First-principles data

| Formula | Space group | Case | Functional | Total spin population on the Al atoms [electrons] | Total spin population on the Hf atoms [electrons] | Total spin population on the N atoms [electrons] |
|---|---|---|---|---|---|---|
| wurtzite AlN | P63mc | Hf on Al's site next to a vacancy of Al, charge -1, spin 1/2, about C1 symmetry | DD-PBE0 on HSE06 geometries | 0.01 | 0.00 | 0.99 |